Calculated properties

At the PBEsol level, Al3GaAs4 in Pm-3m (remark: doubtful: it includes the strain energy of another functional's geometry) shows an energy of mixing from AlAs and GaAs in the Fm-3m structure of 1.996 meV/atom.